Within PBEsol, orthorhombic intermetallic Ti₂Au₃ (Cmcm, orthorhombic) is found to have a calculated band gap of 0.00 eV. orthorhombic Ga₅InN₆ (gallium indium nitride) (Pmm2, orthorhombic) was studied in DSH, where its calculated E_g (direct) equals 2.480 eV. Within PBEsol, calcite-type gallium orthoborate (lattice fixed to that of IrBO₃) is found to have a median optical transition energy of 10.05 eV. orthorhombic Sr₃SiSe (Imma, orthorhombic) was studied in r2SCAN, where its m_h* (harmonic average over directions) equals 1.000 mₑ. Within LDA (VWN), Bi2InS4I (C2/m) is found to have a calculated E_g (direct) of 1.241 eV. trigonal WMo₂O₈ (tungsten molybdenum oxide) (P3̄m1, trigonal) ((001)-plane biaxial strain: +3%, cell clamped out of plane) was studied in r2SCAN-L, where its calculated band gap equals 0.00 eV. MgV2O5 (Cmcm) (+1.2% uniaxial strain along [001]) was studied in PET-OMat-S (machine-learned potential), where its average volume per atom equals 13.3 Å³/atom. Within WC, monoclinic intermetallic Pt₃AgCu₄ (P2/m, monoclinic) is found to have a density of electronic states g(E) within roughly 0.2 eV on either side of the Fermi level of 0.400 states/eV per atom. Within LDA, K3Na2AuO2Te (P-4m2) (-2% biaxial strain in the (001) plane) is found to have a calculated E_g (direct) of 1.587 eV. cubic Ca₂UCdO₆ (calcium uranium cadmium oxide) (Fm3̄m, cubic) was studied in HSE06, where its calculated E_g (direct) equals 3.643 eV. Ruddlesden-Popper distrontium stannate (I4/mmm, tetragonal) (P = 3 GPa) was studied in PBEsol, where its m_h* (harmonic average over directions) equals 1.293 mₑ and its median optical transition energy equals 8.690 eV. tetragonal sodium orthotantalate (Na₃TaO₄) (I4̄2m, tetragonal) was studied in MACE-MPA-0 (machine-learned potential), where its average volume per atom equals 16.6 Å³/atom. tetragonal intermetallic MgInSnPb (P4mm, tetragonal) was studied in BLYP (remark: doubtful), where its average Fermi velocity equals 9.019 10⁵ m/s. Within PBEsol, monoclinic BaLiNiF₆ (barium lithium nickel fluoride) (C2, monoclinic) is found to have a largest local magnetic moment (spin contribution) of 0.763 μB. LuNi₂ Laves phase (Fd3̄m, cubic) (lattice fixed to that of PuNi₂) was studied in MACE-MPA-0 (machine-learned potential), where its compression modulus equals 110 GPa. tetragonal ordered Zr₀.₅Ti₀.₅Pd (P4/mmm, tetragonal) (ε_biax = -0.5% in the (001) plane) was studied in HSE03, where its calculated band gap equals 0.00 eV.